DFT results

## amorphous indium gallium zinc oxide with an atomic ratio of In:Ga:Zn = 2:1:2, O atom (bonded to 2 In and 1 Ga; to 1 In, 1 Ga and 1 Zn without the defect; 2.48 Å from the defect) at interstitial H (charge -1; as H on metal; nearest metals Zn at 1.6 Å, In at 2.1 Å, Zn at 2.5 Å, Ga at 2.5 Å and Zn at 3.2 Å)
LAK on r2SCAN geometries results
remark: such values missed their lab check; a learned potential made the glass; usually not the lowest form at this charge; includes a lasting rearrangement of the glass
NQCC C_Q for ¹⁷O: -3.88 MHz

## amorphous In-Ga-Zn oxide (In:Ga:Zn = 4:1:1), O atom (bonded to 3 In and 1 Zn at 2.14 to 2.19 Å) (the lower in coupling of 2 such), defect-free, quenched sample 2
LAK on r2SCAN geometries results
remark: such values missed their lab check; a learned potential made the glass
NQCC C_Q for ¹⁷O: 2.92 MHz

## reduced-density amorphous InGaZnO₄ (ρ = 4.75 g cm⁻³), O atom (bonded to 1 In, 1 Ga and 1 Zn at 1.88 to 2.07 Å), sample 8, generated by quenching, no defect introduced
r2SCAN with semicore states results
remark: such values missed their lab check; a learned potential made the glass
NQCC C_Q for ¹⁷O: 5.37 MHz

## a-In-Ga-O (cation ratio In:Ga = 3:1), O atom (bonded to 2 In and 1 Ga; 3.21 Å from the defect) at an O vacancy (charge +2; the missing O was bonded to 3 In and 1 Ga; nearest metals In at 2.4 Å, In at 2.4 Å, In at 2.7 Å, Ga at 3.0 Å and Ga at 3.5 Å)
LAK on r2SCAN geometries results
remark: such values missed their lab check; a learned potential made the glass; includes a lasting rearrangement of the glass
NQCC C_Q for ¹⁷O: 4.85 MHz

## amorphous indium gallium zinc oxide with an atomic ratio of In:Ga:Zn = 4:2:3, O atom (bonded to 2 In and 1 Ga at 1.85 to 2.14 Å), sample 5, generated by quenching, no defect introduced
LAK on r2SCAN geometries results
remark: such values missed their lab check; a learned potential made the glass
NQCC C_Q for ¹⁷O: 4.55 MHz

## amorphous indium gallium zinc oxide with an atomic ratio of In:Ga:Zn = 2:1:1, O atom (bonded to 2 In, 1 Ga and 1 Zn; to 1 In, 1 Ga and 1 Zn without the defect; 3.90 Å from the defect) at interstitial H (charge +1; as a hydroxyl; nearest metals Zn at 2.5 Å, In at 2.6 Å, In at 2.7 Å, In at 2.9 Å and In at 3.2 Å)
HSE06 on r2SCAN geometries results
remark: such values missed their lab check; a learned potential made the glass
NQCC C_Q for ¹⁷O: -2.42 MHz

## amorphous indium gallium zinc oxide with an atomic ratio of In:Ga:Zn = 3:1:2, O atom (bonded to 3 In; 3.27 Å from the defect) at an O vacancy holding one H (charge -1; as H on metal; the missing O was bonded to 3 In and 1 Zn; nearest metals In at 1.7 Å, In at 2.1 Å, In at 2.5 Å, In at 2.7 Å and Zn at 3.7 Å)
DFT-r2SCAN results
remark: such values missed their lab check; a learned potential made the glass; it may ionize in a larger cell; metals trap two of the electrons, and in HSE06 such forms are almost never as stable as charge +1
NQCC C_Q for ¹⁷O: 4.26 MHz
asymmetry parameter of the nuclear quadrupole interaction: 0.72

## amorphous In-Ga oxide (In:Ga = 1:1), O atom (bonded to 2 In and 2 Ga at 1.91 to 2.31 Å), defect-free, quenched sample 2
DFT-r2SCAN results
remark: such values missed their lab check; a learned potential made the glass; the sign means little, as η is near 1
NQCC C_Q for ¹⁷O: -2.57 MHz
asymmetry parameter of the nuclear quadrupole interaction: 0.94

## a-In-Zn-O (cation ratio In:Zn = 1:1), O atom (bonded to 3 In and 1 Zn; 3.34 Å from the defect) at an O vacancy (charge 0; the missing O was bonded to 2 In and 3 Zn; nearest metals Zn at 1.7 Å, In at 2.0 Å, Zn at 2.2 Å, Zn at 2.6 Å and In at 2.6 Å)
HSE06 on r2SCAN geometries results
remark: such values missed their lab check; a learned potential made the glass
NQCC C_Q for ¹⁷O: 2.91 MHz

## a-In-Zn-O (cation ratio In:Zn = 1:3), O atom (bonded to 4 Zn; 3.92 Å from the defect) at interstitial H (charge -1; as a hydroxyl; nearest metals Zn at 2.2 Å, Zn at 2.3 Å, Zn at 2.4 Å, Zn at 2.6 Å and In at 2.8 Å)
LAK on r2SCAN geometries results
remark: such values missed their lab check; a learned potential made the glass; it may ionize in a larger cell; metals trap two of the electrons, and in HSE06 such forms are almost never as stable as charge +1
NQCC C_Q for ¹⁷O: -2.07 MHz

## amorphous Ga2O3, O atom (bonded to 3 Ga at 1.86 to 1.96 Å) (the lower in coupling of 2 such), defect-free, quenched sample 3
LAK on r2SCAN geometries results
remark: such values missed their lab check; a learned potential made the glass
NQCC C_Q for ¹⁷O: 4.56 MHz

## amorphous Ga-Zn oxide (Ga:Zn = 1:1), O atom (bonded to 1 Ga and 3 Zn; 3.01 Å from the defect) at interstitial H (charge -1; as H on metal; nearest metals Ga at 1.6 Å, Zn at 2.4 Å, Ga at 3.0 Å, Ga at 3.2 Å and Zn at 3.3 Å)
HSE06 on r2SCAN geometries results
remark: such values missed their lab check; a learned potential made the glass; usually not the lowest form at this charge
NQCC C_Q for ¹⁷O: 3.24 MHz

## amorphous In-Ga-Zn oxide (In:Ga:Zn = 2:2:1), O atom (bonded to 2 Ga and 1 Zn; 2.70 Å from the defect) at interstitial H (charge -1; as a hydroxyl; nearest metals Zn at 2.4 Å, Ga at 2.5 Å, In at 2.5 Å, In at 3.0 Å and Ga at 3.2 Å)
HSE06 on r2SCAN geometries results
remark: such values missed their lab check; a learned potential made the glass; it may ionize in a larger cell; metals trap two of the electrons, and in HSE06 such forms are almost never as stable as charge +1
NQCC C_Q for ¹⁷O: 5.04 MHz

## a-Ga-Zn-O (cation ratio Ga:Zn = 5:1), O atom (bonded to 3 Ga at 1.88 to 1.92 Å), sample 1, generated by quenching, no defect introduced
r2SCAN with semicore states results
remark: such values missed their lab check; a learned potential made the glass
NQCC C_Q for ¹⁷O: 5.58 MHz

## amorphous In-Ga oxide (In:Ga = 1:5), O atom (bonded to 1 In and 2 Ga; 2.27 Å from the defect) at interstitial H (charge +1; as a hydroxyl; nearest metals Ga at 2.5 Å, Ga at 2.5 Å, Ga at 2.7 Å, Ga at 2.8 Å and Ga at 3.1 Å)
HSE06 on r2SCAN geometries results
remark: such values missed their lab check; a learned potential made the glass
NQCC C_Q for ¹⁷O: 5.04 MHz

## amorphous indium gallium zinc oxide with an atomic ratio of In:Ga:Zn = 1:1:2, O atom (bonded to 1 In, 1 Ga and 1 Zn at 1.82 to 2.19 Å), sample 5, generated by quenching, no defect introduced
r2SCAN with semicore states results
remark: such values missed their lab check; a learned potential made the glass
NQCC C_Q for ¹⁷O: 4.66 MHz

## amorphous indium gallium zinc oxide with an atomic ratio of In:Ga:Zn = 2:1:3, O atom (bonded to 2 In, 1 Ga and 1 Zn; to 1 In, 1 Ga and 2 Zn without the defect; 3.37 Å from the defect) at an O vacancy (charge +2; the missing O was bonded to 1 In, 1 Ga and 2 Zn; nearest metals Zn at 1.8 Å, In at 2.1 Å, Zn at 2.5 Å, Ga at 2.7 Å and Zn at 3.1 Å)
DFT-r2SCAN results
remark: such values missed their lab check; a learned potential made the glass; includes a lasting rearrangement of the glass
NQCC C_Q for ¹⁷O: -3.53 MHz
asymmetry parameter of the nuclear quadrupole interaction: 0.64

## amorphous In-Ga-Zn oxide (In:Ga:Zn = 1:2:1), O atom (bonded to 2 In and 1 Ga; 3.90 Å from the defect) at interstitial H (charge -1; as a hydroxyl; nearest metals Ga at 2.3 Å, Zn at 2.3 Å, In at 2.6 Å, Ga at 2.8 Å and Ga at 3.0 Å)
DFT-r2SCAN results
remark: such values missed their lab check; a learned potential made the glass; it may ionize in a larger cell; metals trap two of the electrons, and in HSE06 such forms are almost never as stable as charge +1
NQCC C_Q for ¹⁷O: 5.03 MHz
asymmetry parameter of the nuclear quadrupole interaction: 0.63

## amorphous indium gallium zinc oxide with an atomic ratio of In:Ga:Zn = 5:1:3, O atom (bonded to 2 In and 1 Ga at 2.00 to 2.09 Å), sample 4, generated by quenching, no defect introduced
HSE06 on r2SCAN geometries results
remark: such values missed their lab check; a learned potential made the glass
NQCC C_Q for ¹⁷O: 3.28 MHz

## amorphous In₂O₃, O atom (bonded to 4 In; 2.59 Å from the defect) at an O vacancy holding two H (charge +2; as one H on metal and a hydroxyl; the missing O was bonded to 4 In; nearest metals In at 2.0 Å, In at 2.3 Å, In at 2.4 Å, In at 3.0 Å and In at 3.7 Å)
LAK on r2SCAN geometries results
remark: such values missed their lab check; a learned potential made the glass
NQCC C_Q for ¹⁷O: -2.93 MHz

## amorphous indium gallium zinc oxide with an atomic ratio of In:Ga:Zn = 1:1:4, O atom (bonded to 1 Ga and 3 Zn; 2.46 Å from the defect) at an O vacancy holding one H (charge -1; as H on metal; the missing O was bonded to 1 In and 3 Zn; nearest metals Zn at 1.6 Å, Zn at 1.8 Å, In at 2.0 Å, Zn at 2.1 Å and Zn at 3.5 Å)
DFT-r2SCAN results
remark: such values missed their lab check; a learned potential made the glass; it may ionize in a larger cell; metals trap two of the electrons, and in HSE06 such forms are almost never as stable as charge +1
NQCC C_Q for ¹⁷O: -3.61 MHz
asymmetry parameter of the nuclear quadrupole interaction: 0.12

## amorphous indium gallium zinc oxide with an atomic ratio of In:Ga:Zn = 10:1:1, O atom (bonded to 2 In and 1 Zn; 3.00 Å from the defect) at interstitial H (charge -1; as a hydroxyl; nearest metals Zn at 2.3 Å, Ga at 2.4 Å, In at 2.6 Å, In at 2.6 Å and In at 2.9 Å)
DFT-r2SCAN results
remark: such values missed their lab check; a learned potential made the glass; it may ionize in a larger cell; metals trap two of the electrons, and in HSE06 such forms are almost never as stable as charge +1; includes a lasting rearrangement of the glass
NQCC C_Q for ¹⁷O: 4.95 MHz
asymmetry parameter of the nuclear quadrupole interaction: 0.22

## amorphous indium gallium zinc oxide with an atomic ratio of In:Ga:Zn = 2:3:1, O atom (bonded to 1 In and 2 Ga; 2.77 Å from the defect) at interstitial H (charge -1; as a hydroxyl; nearest metals Ga at 2.3 Å, Ga at 2.4 Å, Ga at 2.5 Å, In at 2.5 Å and In at 2.8 Å)
LAK on r2SCAN geometries results
remark: such values missed their lab check; a learned potential made the glass; it may ionize in a larger cell; metals trap two of the electrons, and in HSE06 such forms are almost never as stable as charge +1
NQCC C_Q for ¹⁷O: 4.48 MHz

## a-In-Zn-O (cation ratio In:Zn = 2:1), O atom (of a hydroxyl; neighbours Zn at 1.98 Å (which has 4 O), Zn at 2.15 Å (5 O), In at 2.30 Å (5 O); H at 0.968 Å; 0.97 Å from the defect) at interstitial H (charge -1; as a hydroxyl; nearest metals Zn at 2.3 Å, Zn at 2.5 Å, In at 2.7 Å, In at 2.9 Å and In at 2.9 Å)
DFT-r2SCAN results
remark: such values missed their lab check; a learned potential made the glass; it may ionize in a larger cell; metals trap two of the electrons, and in HSE06 such forms are almost never as stable as charge +1; includes a lasting rearrangement of the glass
NQCC C_Q for ¹⁷O: -6.38 MHz
asymmetry parameter of the nuclear quadrupole interaction: 0.32